At the r2SCAN level, CaAl2As2 (R-3m) (at 600 K) shows a 50% quantile of the κL-weighted phonon frequency distribution of 87 cm^-1 and a 90% quantile of the κL-weighted phonon frequency distribution of 143 cm^-1. According to r2SCAN, Ba4CaF10 (I4/m) (calculated at 300 K) has a 50% quantile of the κL-weighted phonon frequency distribution of 42 cm^-1 and a 90% quantile of the κL-weighted phonon frequency distribution of 100 cm^-1. According to r2SCAN, Eu2HoTaO6 (P2_1/c) (calculated at 600 K) has a 50% quantile of the κL-weighted phonon frequency distribution of 51 cm^-1 and a 90% quantile of the κL-weighted phonon frequency distribution of 169 cm^-1. According to r2SCAN+rVV10, Ba2CaAl2As4 (C2/m) (calculated at 300 K) has a 50% quantile of the κL-weighted phonon frequency distribution of 47 cm^-1 and a 90% quantile of the κL-weighted phonon frequency distribution of 127 cm^-1. At the r2SCAN+rVV10 level, RbKCd2P2 (P-3m1) (calculated at 300 K) shows a 50% quantile of the κL-weighted phonon frequency distribution of 58 cm^-1 and a 90% quantile of the κL-weighted phonon frequency distribution of 131 cm^-1. At the r2SCAN+U level, Na2CrF4 (P2_1/c) (calculated at 300 K) shows a 50% quantile of the κL-weighted phonon frequency distribution of 66 cm^-1 and a 90% quantile of the κL-weighted phonon frequency distribution of 231 cm^-1. According to r2SCAN, Mg2(BO3)F (Pnma) (calculated at 300 K) has a 50% quantile of the κL-weighted phonon frequency distribution of 110 cm^-1 and a 90% quantile of the κL-weighted phonon frequency distribution of 264 cm^-1. According to r2SCAN+rVV10, CaSc2Se4 (P2/m) (calculated at 300 K) has a 50% quantile of the κL-weighted phonon frequency distribution of 68 cm^-1 and a 90% quantile of the κL-weighted phonon frequency distribution of 155 cm^-1. At the r2SCAN+rVV10 level, BiSiTe3 (R-3) (calculated at 600 K) shows a 50% quantile of the κL-weighted phonon frequency distribution of 24 cm^-1 and a 90% quantile of the κL-weighted phonon frequency distribution of 58 cm^-1. At the r2SCAN level, CuMg2InS4 (I-42m) (calculated at 300 K) shows a 50% quantile of the κL-weighted phonon frequency distribution of 41 cm^-1 and a 90% quantile of the κL-weighted phonon frequency distribution of 118 cm^-1. At the r2SCAN level, CoIn3 (P42/mnm) (at 600 K) shows a 50% quantile of the κL-weighted phonon frequency distribution of 37 cm^-1 and a 90% quantile of the κL-weighted phonon frequency distribution of 138 cm^-1. According to r2SCAN, SmBi2O4I (P4/mmm) (calculated at 600 K) has a 50% quantile of the κL-weighted phonon frequency distribution of 63 cm^-1 and a 90% quantile of the κL-weighted phonon frequency distribution of 297 cm^-1. According to r2SCAN+U, Fe3OF5 (C2/m) (at 600 K) has a 50% quantile of the κL-weighted phonon frequency distribution of 75 cm^-1 and a 90% quantile of the κL-weighted phonon frequency distribution of 207 cm^-1. According to r2SCAN, TaW (Fd-3m) (calculated at 600 K) has a 50% quantile of the κL-weighted phonon frequency distribution of 112 cm^-1 and a 90% quantile of the κL-weighted phonon frequency distribution of 161 cm^-1. According to r2SCAN+rVV10, BaGdCl5 (C2/c) (calculated at 300 K) has a 50% quantile of the κL-weighted phonon frequency distribution of 42 cm^-1 and a 90% quantile of the κL-weighted phonon frequency distribution of 153 cm^-1. According to r2SCAN+rVV10, SrCa4Se5 (C2/m) (calculated at 300 K) has a 50% quantile of the κL-weighted phonon frequency distribution of 67 cm^-1 and a 90% quantile of the κL-weighted phonon frequency distribution of 128 cm^-1.